Computed values

Compound	Case	Theory	Remark	Bond length Ir-O [Å]	Shortest bond length Ir-Ir [Å]	Longest bond length Ir-Ir [Å]	Bond length Ir-Co (to the adsorbate) [Å]
(111) surface of iridium with 25% of its fcc hollows occupied by oxygen in a 2×2 superstructure	surface Ir atom (bonded to O and 9 Ir, and to Co of the adsorbate; 1.1 Å below the adsorbate-free surface's top heavy atom) beside intact adsorbed Co(CO)3(NO), at a coverage of 0.98/nm²	r2SCAN+rVV10	partly dissociated, with a bond stretched by over 18%; at best metastable, as a reacted form is lower	2.05	2.61	2.84	2.59